DFT results

Task: estimate the r2SCAN+D3(BJ) result for trigonal ZrV2S3Se3 (P3m1).
Answer: lowest optical phonon at the zone centre (negative if imaginary) -133.6 cm⁻¹

Q: What does rVV10 give for Sn2NbTe6 (C2/m)?
A: The lowest optical phonon at the zone centre (negative if imaginary) is -67.04 cm⁻¹.

Task: estimate the PET-OMAD-S (machine-learned potential) result for Al6AsSb5 (P3m1).
Answer: lowest optical phonon at the zone centre (negative if imaginary) 34.61 cm⁻¹, mean lattice thermal conductivity at 300 K 24.95 W/(m K), lattice thermal conductivity across the c axis at 300 K 26.69 W/(m K), lattice thermal conductivity along the c axis at 300 K 21.47 W/(m K) and mean lattice thermal conductivity at 300 K with a single isotope of each element 25.31 W/(m K)

Q: What does r2SCAN meta-GGA give for orthorhombic ordered Mg0.5Cd0.25Zn0.25O (Amm2)?
A: The lowest optical phonon at the zone centre (negative if imaginary) is 73.38 cm⁻¹, the mean lattice thermal conductivity at 300 K is 18.50 W/(m K) and the mean lattice thermal conductivity at 300 K with a single isotope of each element is 19.48 W/(m K).

Task: estimate the HSE06 hybrid DFT result for tetragonal nickel monogermanide (P4/nmm) (-3% biaxial strain parallel to (110)).
Answer: lowest optical phonon at the zone centre (negative if imaginary) 115.1 cm⁻¹

Task: estimate the DFT (PBEsol) result for hexagonal Sc3Cu2Zn3 (P-62m).
Answer: lowest optical phonon at the zone centre (negative if imaginary) 90.95 cm⁻¹

Task: estimate the DFT (PBEsol) result for ZrCr2 (Fd-3m) (on the lattice of TaCr2).
Answer: lowest optical phonon at the zone centre (negative if imaginary) 212.8 cm⁻¹

Q: What does MACE-MPA-0 (machine-learned potential) give for orthorhombic SrCaCdAsSb (Cmc2_1) (+1% axial strain in the [100] direction)?
A: The lowest optical phonon at the zone centre (negative if imaginary) is 43.70 cm⁻¹.